Computed values

We ran r2SCAN on InV4C2As (P-6m2, No. 187) and found that its electronic DOS in a window of about ±0.2 eV centered on the Fermi energy is 0.614 states/eV per atom.